We ran vdW-DF on CdZn4O5 [Cm] (ε_biax = +1.6% in the (001) plane, all other strains zero) and found that its theoretical electronic band gap is 0.7 eV.
We ran HSE06@PBE on TaNbO5 [P2/m] (+1.12% [010]/[100] shear strain) (remark: doubtful: the cells may differ in a second way, such as a distortion that only some of them made, so their differences needn't come from the stated change) and found that its theoretical electronic band gap is 3.7 eV.
We ran HSE06@PBE on Ba2STe [R-3m] (-0.75% (0001) biaxial strain) and found that its theoretical electronic band gap is 2.3 eV.
When Na4MoWO8 [F-43m] (uniaxial strain ε = +1.2% along [110]) is calculated with HSE06@PBE, the theoretical electronic band gap is 6.4 eV.